DFT results

According to LAK, the (10-10) facet of wurtzite ZnS [P63mc] (13.3 Å thick film) has a calculated minimum direct energy gap of 3.010 eV. When bulk ZnS (2H, P63mc) is measured, the band gap is 3.91 eV (2 K, gap at Gamma). According to DFT-PBE, the (110) facet of Ga1 Mg1 Ru1 Zr1 [F-43m] (6.8 Å thick film) (remark: doubtful: it includes the strain energy of another functional's geometry) has a surface energy per unit area of 1.4 J m⁻². At the DFT-PBE level, the (110) facet of Cr1 N2 Ti1 [P4/mmm] (6.3 Å thick film) shows an electronic density of states near the Fermi level (within about 0.2 eV) of 0.365 states/eV per atom, a spin polarisation of the electronic states near the Fermi level of 24.23 % and a max. atomic spin moment ms of 2.518 μ_B. According to HSE06@PBE, a two-dimensional (2D) nanosheet of 3R-MoTe2 (number of layers: 2) (remark: doubtful) has a valence band maximum below the vacuum level of 5.0 eV. Experiment gives MoTe2 (P63/mmc) an ionisation energy of 4.9 eV ((0001) face, photoemission). According to DFT-PBEsol, a slab model of the (110) surface of Ag1 Cu1 Pt1 Zn1 (film thickness ~9 Å, plane indexed on the ordered lattice, Au replacing the outermost Ag atoms) has an electronic density of states near the Fermi level (within about 0.2 eV) of 0.382 states/eV per atom. At the rev-vdW-DF2 level, a two-dimensional (2D) nanosheet of ordered W0.25Mo0.75Se0.25Te1.75 [Pm] (number of layers: 2) shows a work function of 4.4 eV. According to DFT-PBE, Mo substituting for Ta (site 1 of 2) in LuScTa2O8 [P2] (1 in 4) (remark: doubtful) has a substitution energy of 4.0 eV. At the DFT-PBEsol level, the (11-20) facet of Al1 B1 Ga1 Sb3 [P3m1] (4.1 Å thick film) shows a mean nearest-neighbour (NN) spacing of 2.407 angstrom, a separation of the film's two opposite outermost atomic planes of 2.958 angstrom and a minimum interatomic distance of 2.184 angstrom. According to PBE+D3(BJ), β-brass (CuZn) [Pm-3m] has an electronic density of states near the Fermi level (within about 0.2 eV) of 0.242 states/eV per atom and a ⟨vF⟩ of 13.61 10⁵ m/s. At the optB86b-vdW level, a two-dimensional (2D) nanosheet of ordered SnSe0.5Te0.5 [P21/m] (number of layers: 2) shows a CBM depth below vacuum of 3.7 eV. According to DFT-PBE, the (110) facet of rock-salt NbC (11.0 Å thick film) has an electronic density of states near the Fermi level (within about 0.2 eV) of 0.385 states/eV per atom. At the revPBE level, a neutral vacancy on the H sublattice (3-fold site) in Co1 H5 Li1 Sc1 [P4/nmm] (32-atom supercell, elemental reference states) (remark: doubtful: it includes the strain energy of another functional's geometry) shows a defect formation enthalpy ΔHf of 0.7 eV. At the DFT-PBEsol level, the (11-20) facet of Cd2 Cl1 P1 [P3m1] (4.3 Å thick film) shows a mean nearest-neighbour (NN) spacing of 2.454 angstrom, a separation of the film's two opposite outermost atomic planes of 3.142 angstrom and a minimum interatomic distance of 2.414 angstrom. According to vdW-DF-C09, a neutral vacancy on the Ti sublattice (site 2 of 2) in O9 Pb3 Ti2 Zr1 [P4mm] (30-atom supercell, elemental reference states) (remark: doubtful: it includes the strain energy of another functional's geometry) has a defect formation enthalpy ΔHf of 14.0 eV. At the WC level, CdCl2-type NiCl2 [R-3m] (biaxially strained by -2% in the (0001) plane) shows a max. atomic spin moment ms of 1.447 μ_B. Experiment gives unstrained NiCl2 (CdCl2 type, R-3m) an ordered moment of 2.11 μB (for Ni). At the DFT-PBE level, the (110) facet of bcc W (6.7 Å thick film) (remark: doubtful: it includes the strain energy of another functional's geometry) shows a surface energy per unit area of 3.4 J m⁻². When W (Im-3m) is measured, the mean surface energy is 2.9 J/m² (crystal-vapor).